DFT results

## ordered Mg0.75Cd0.25At2 (I-42m)
r2SCAN+D3(BJ) results
largest normal-mode wavenumber at the simulation cell's Brillouin-zone center: 292.8 cm^-1
E_mix (ref. MgAt2 and CdAt2, both P42/nmc): 0.375 meV atom⁻¹

## CuAu-I-type MnPd, -1.5% uniaxial strain along [110]
PET-OMat-S (machine-learned potential) results
remark: doubtful: it relaxed to a cell whose proportions differ from the given one's by over 8%
largest normal-mode wavenumber at the simulation cell's Brillouin-zone center: 201.7 cm^-1
ΔE vs. the undeformed cell: -0.014 meV atom⁻¹
stress along the uniaxial loading direction (positive for tension): 0.362 GPa

## CrCuSe4 (P2/m), on the lattice of CrAuSe4
MACE-MPA-0 (machine-learned potential) results
largest normal-mode wavenumber at the simulation cell's Brillouin-zone center: 216.7 cm^-1

## In2GaAlAs3P (Cm)
GGA-PBEsol results
largest normal-mode wavenumber at the simulation cell's Brillouin-zone center: 347.6 cm^-1
E_mix (ref. In2GaAlAs4 and In2GaAlP4, both Cm): 5.078 meV atom⁻¹

## AlGaTe3 (Cc)
SevenNet-0 (machine-learned potential) results
largest normal-mode wavenumber at the simulation cell's Brillouin-zone center: 297.7 cm^-1
E_mix (ref. Al2Te3 and Ga2Te3, both Imm2): -4.030 meV atom⁻¹

## ordered Cs0.5Na0.5MgSb0.75As0.25 (I4mm)
GGA-PBEsol results
largest normal-mode wavenumber at the simulation cell's Brillouin-zone center: 306.3 cm^-1
E_mix (ref. CsNaMg2Sb2 and CsNaMg2As2, both P4mm): 13.85 meV atom⁻¹

## Ge2CSi5 (I-4)
r²SCAN results
largest normal-mode wavenumber at the simulation cell's Brillouin-zone center: 686.5 cm^-1
E_mix (ref. Ge3Si5 and C3Si5, both I-42m): 64.78 meV atom⁻¹

## FrRb2H3 (P-3m1)
r²SCAN results
largest normal-mode wavenumber at the simulation cell's Brillouin-zone center: 730.7 cm^-1